Simulation summary

CdCu2SSeSiTe2 (space group P1, triclinic) by HLE17 → hole eff. mass (directional harmonic avg.) 0.364 mₑ
Mg4Ga2AsPN8 (space group Pm) by r2SCAN+D4+SOC (remark: doubtful) → hole eff. mass (directional harmonic avg.) 1.717 mₑ
As4Cl4S3Se (space group Cm, monoclinic) by optB88-vdW → hole eff. mass (directional harmonic avg.) 1.905 mₑ
CaO6PbS (space group P312, trigonal) by TASK (remark: doubtful) → hole eff. mass (directional harmonic avg.) 5.122 mₑ
Al5As3InSb3 (space group P3m1, trigonal) by LDA (remark: doubtful: the gap is so narrow that the bands may be inverted) → hole eff. mass (directional harmonic avg.) 0.142 mₑ
Na2LiAs (space group P63/mmc) by PBEsol → hole eff. mass (directional harmonic avg.) 0.254 mₑ, Voigt–Reuss–Hill shear modulus 20.60 GPa, VRH Young's modulus 49.39 GPa, C11 61.04 GPa, C12 15.06 GPa
F6NiSn2 (space group P-3, trigonal) by HSE06 → hole eff. mass (directional harmonic avg.) 2.929 mₑ, highest spin moment of any atom 1.804 μ_B
Ca2IO6Tl (space group R3, rhombohedral) by r2SCAN (remark: doubtful) → hole eff. mass (directional harmonic avg.) 4.752 mₑ